Calculated properties

a mean-field microkinetic model on optB88-vdW//rev-vdW-DF2 (worse than guessing on published processes) predicts that thermal ALD of IrAl on Al/Ir-terminated IrAl(110) from IrCp(CO)2, then AlI3, then H2 (doses: 10 Pa for 2 s then 100 Pa for 10 s then 100 Pa for 10 s, with 5 s purges) (remark: this model missed its lab check; the model has no sink for the precursor's carbon, so any that stays limits growth) has a T$_{low}$ of the atomic layer deposition window, scanned from 50 to 400 °C of 150 °C.
a mean-field microkinetic model on rev-vdW-DF2 (worse than guessing on published processes) predicts that AB-type thermal ALD of Mo on Mo(321) (A = MoH2Cp2, B = H$_{2}$O) (doses: 10 Pa for 2 s then 100 Pa for 10 s, with 5 s purges) (remark: this model missed its lab check; every site acts as a step edge in the model; the precursor already loosens a ligand as it lands; the model has no sink for the precursor's carbon, so any that stays limits growth; saturation is unsure, as dense layers rebuild the surface; rests on which adsorbates are assumed to crowd each other; the precursor may go on decomposing, so the real window may end far lower; the film may be impure) has a T$_{low}$ of the atomic layer deposition window, scanned from 50 to 400 °C of 350 °C.
a mean-field microkinetic model on rev-vdW-DF2 (worse than guessing on published processes) predicts that thermal Ru ALD on Ru(0001) with [Ru(CH$_{2}$CHCH$_{2}$)$_{2}$(cod)] as precursor and N$_{2}$O as co-reactant (doses: 10 Pa for 2 s then 100 Pa for 10 s, with 5 s purges, cod: 1,5-cyclooctadiene) (remark: this model missed its lab check; the model has no sink for the precursor's carbon, so any that stays limits growth; rests on which adsorbates are assumed to crowd each other; the precursor may go on decomposing, so the real window may end far lower; the film may be impure) has a T$_{low}$ of the atomic layer deposition window, scanned from 50 to 400 °C of 325 °C.
a mean-field microkinetic model on rev-vdW-DF2 (worse than guessing on published processes) gives thermal ALD of MoSi$_{2}$ on Si-terminated tetragonal MoSi$_{2}$(112) using MoBr$_{4}$ and then SiH$_{4}$ (doses: 10 Pa for 2 s then 100 Pa for 10 s, with 5 s purges) (remark: this model missed its lab check; growth from the precursor alone may be false; some by-products' volatility is assumed; saturation is unsure, as dense layers rebuild the surface; rests on which adsorbates are assumed to crowd each other; the precursor may go on decomposing, so the real window may end far lower; the film may be impure; a dose's limit may be the assumed depth at some temperatures) a T$_{low}$ of the atomic layer deposition window, scanned from 50 to 400 °C of 300 °C and an ALD window upper limit (scan range 50–400 °C) of 400 °C.
a mean-field microkinetic model on optB88-vdW//rev-vdW-DF2 (worse than guessing on published processes) predicts that thermal ALD of Rh on Rh(111) from Rh(hfac)(CO)2, then O3 (doses: 10 Pa for 2 s then 100 Pa for 10 s, with 5 s purges, hfac: hexafluoroacetylacetonate) (remark: this model missed its lab check; the model has no sink for the precursor's carbon, so any that stays limits growth) has a T$_{low}$ of the atomic layer deposition window, scanned from 50 to 400 °C of 375 °C.
a mean-field microkinetic model on r2SCAN+rVV10//rev-vdW-DF2 (worse than guessing on published processes) gives thermal atomic layer deposition of TiSi$_{2}$ on the Si-terminated (111) surface of C54-TiSi$_{2}$ by sequential exposure to TiF$_{4}$, SiHCl$_{3}$ and H$_{2}$ (doses: 10 Pa for 2 s then 100 Pa for 10 s then 100 Pa for 10 s, with 5 s purges) (remark: this model missed its lab check; some by-products' volatility is assumed; saturation is unsure, as dense layers rebuild the surface) a T$_{low}$ of the atomic layer deposition window, scanned from 50 to 400 °C of 250 °C and an ALD window upper limit (scan range 50–400 °C) of 250 °C.
a mean-field microkinetic model on optB88-vdW//rev-vdW-DF2 (worse than guessing on published processes) predicts that thermal ALD of RhSi on silicon-terminated RhSi(011) (MnP structure type, b < a < c) with RhF$_{6}$ as the precursor followed by SiH$_{3}$N(CH$_{3}$)$_{2}$ as the co-reactant (doses: 10 Pa for 2 s then 100 Pa for 10 s, with 5 s purges) (remark: this model missed its lab check; some by-products' volatility is assumed; saturation is unsure, as dense layers rebuild the surface; the window has gaps; a dose's limit may be the assumed depth at some temperatures) has a T$_{low}$ of the atomic layer deposition window, scanned from 50 to 400 °C of 50 °C and an ALD window upper limit (scan range 50–400 °C) of 375 °C.
a mean-field microkinetic model on r2SCAN+rVV10//rev-vdW-DF2 (worse than guessing on published processes) predicts that the (EtCp)Ir(CO)2/O$_{2}$ thermal ALD process for Ir on Ir(111) (doses: 10 Pa for 2 s then 100 Pa for 10 s, with 5 s purges) (remark: this model missed its lab check; the precursor already loosens a ligand as it lands; the model has no sink for the precursor's carbon, so any that stays limits growth) has a T$_{low}$ of the atomic layer deposition window, scanned from 50 to 400 °C of 325 °C.
a mean-field microkinetic model on optB88-vdW//rev-vdW-DF2 (worse than guessing on published processes) predicts that thermal ALD of RuSi on Ru/Si-terminated CsCl-type RuSi(110) from Ru(Me-amd)2(CO)2, then SiCl4, then H2 (doses: 10 Pa for 2 s then 100 Pa for 10 s then 100 Pa for 10 s, with 5 s purges, Me-amd: N,N'-dimethylacetamidinate) (remark: this model missed its lab check; growth from the precursor alone may be false; the model has no sink for the precursor's carbon, so any that stays limits growth; saturation is unsure, as dense layers rebuild the surface; a dose's limit may be the assumed depth at some temperatures) has a T$_{low}$ of the atomic layer deposition window, scanned from 50 to 400 °C of 375 °C.
a mean-field microkinetic model on r2SCAN+rVV10//rev-vdW-DF2 (worse than guessing on published processes) predicts that RhAl growth by thermal ALD ([RhCl(CO)$_{2}$]2 → Al(CH$_{3}$)$_{3}$ → H$_{2}$) on RhAl(110) with mixed Al/Rh termination (doses: 10 Pa for 2 s then 100 Pa for 10 s then 100 Pa for 10 s, with 5 s purges) (remark: this model missed its lab check; growth from the precursor alone may be false; the model has no sink for the precursor's carbon, so any that stays limits growth) has a T$_{low}$ of the atomic layer deposition window, scanned from 50 to 400 °C of 275 °C.
a mean-field microkinetic model on optB88-vdW//rev-vdW-DF2 (worse than guessing on published processes) gives PtSi thermal ALD (PtF$_{6}$ → SiH$_{4}$ → H$_{2}$ pulse sequence) on PtSi(011) (Si-terminated, b < a < c) (doses: 10 Pa for 2 s then 100 Pa for 10 s then 100 Pa for 10 s, with 5 s purges) (remark: this model missed its lab check; some by-products' volatility is assumed; saturation is unsure, as dense layers rebuild the surface; a dose's limit may be the assumed depth at some temperatures) a T$_{low}$ of the atomic layer deposition window, scanned from 50 to 400 °C of 200 °C and an ALD window upper limit (scan range 50–400 °C) of 400 °C.
a mean-field microkinetic model on r2SCAN+rVV10//rev-vdW-DF2 (worse than guessing on published processes) predicts that thermal ALD of WSi2 on Si-terminated tetragonal WSi2(112) from WF6, then SiH3N(CH3)2 (doses: 10 Pa for 2 s then 100 Pa for 10 s, with 5 s purges) (remark: this model missed its lab check; some by-products' volatility is assumed; saturation is unsure, as dense layers rebuild the surface) has a T$_{low}$ of the atomic layer deposition window, scanned from 50 to 400 °C of 300 °C and an ALD window upper limit (scan range 50–400 °C) of 375 °C.